RPBE//r2SCAN+rVV10 predicts that the reaction O-H* + Zr(NMe2)4 → O-Zr(NMe2)3* + HNMe2 (first ligand exchange) on hydroxylated α-Al2O3(0001), with 15.3 bridging OH per nm² (1.37 nm² cell) (remark: not checked against measurements) has an adsorption energy before reaction (negative if bound) of 1.25 eV, a reaction energy (from the separated reactants to the separated products) of -0.19 eV and a reaction energy (from the separated reactants to the adsorbed products, before desorption) of 1.17 eV.
rev-vdW-DF2//r2SCAN+rVV10 gives the reaction AsH3(g) → AsH2* + H* (dissociative adsorption) at neighbouring atoms of two dimers in one row (bare Si and bare Si) on otherwise hydrogen-terminated Si(001) 2x1 surface (2.36 nm² cell) (remark: not checked against measurements) an adsorption energy before reaction (negative if bound) of -0.76 eV and a reaction energy (from the separated reactants to the product) of -2.69 eV.
HSE06-D3(BJ)//r2SCAN+rVV10 predicts that the reaction O-H* + Si(nPr)Cl3 → O-Si(nPr)Cl2* + HCl (first ligand exchange) on hydroxylated monoclinic HfO2(-111), with 2.3 terminal OH and 2.3 bridging OH per nm² (1.31 nm² cell) (remark: not checked against measurements; that state lies past the path's highest saddle) has an adsorption energy before reaction (negative if bound) of -1.59 eV.
r2SCAN+rVV10 predicts that the etch step (*O)3SiF + CH3F(g) → (*O)2SiF2 + *OCH3 (CH3F breaking the Si-O back bond) on F-terminated α-cristobalite SiO₂(101) (4.9 F nm⁻²) (1.63 nm² cell) (remark: not checked against measurements) has an adsorption energy before reaction (negative if bound) of -0.32 eV and a reaction energy (from the separated reactants to the product) of 0.10 eV.